Computed values

## EuCdZnP2 (#156)
DFT-LDA results
largest spin moment on one atom: 6.980 μB